transition-state theory on r²SCAN+rVV10 (no better than guessing on published processes) gives the initial uptake of bis(ethylcyclopentadienyl)ruthenium with no inhibitor on bare Ru(0001) versus methylated amorphous SiO2 (a model of SiOCH), with 2.8 Si-CH3 and 1.4 OH per nm² (precursor at 10 Pa) (remark: this method missed its lab check on sticking probabilities; first steps on ideal surfaces, not a film's selectivity; one patch of a glass that a learned potential made; the slab may have a lower form; this approach missed its lab check on selectivity; uptake on Ru(0001) may be too high; uptake on SiOCH may be too high) a log10 of the ratio of the uptake rate on Ru(0001) to that on SiOCH at 250 °C of 18.6 and a log10 of the ratio of the uptake rate on Ru(0001) to that on SiOCH at 350 °C of 15.6.